1. monoclinic Tl2HgCdInTa3O14 [No. 15]: DD-RSH-CAM with spin-orbit coupling computed difference between the lowest direct and fundamental band gaps (E_dir − Eg) in DD-RSH-CAM 0.02 eV
2. orthorhombic Al7As3P2S3 [No. 26]: HSE06 computed direct gap Eg^dir 2.98 eV, computed band gap with SOC 2.75 eV